Calculated properties

| compound | space group | case | method | remark | axial hyperfine parameter b of ⁹¹Zr (defined by A∥ = a + 2b) [MHz] |
|---|---|---|---|---|---|
| monoclinic ZrO2 | P21/c | Sr on Zr's site next to a vacancy of O, charge +1, spin 1/2, on the O site with 3 Zr at a mean 2.09 Å, about C1 symmetry, nucleus: Zr with 7 O at 2.02 to 2.38 Å, 2.34 Å from the atom with the most spin | DD-PBE0 on HSE06 geometries | this charge is never the stable one; the isotropic part lacks core polarization | -0.96 |